When rhombohedral Sc2AsS (R-3m) (temperature: 1800) is calculated with PET-MAD, by classical dynamics, the mean α_L (300–1800 K) from uMLIP molecular dynamics is 14.5 ×10⁻⁶ K⁻¹.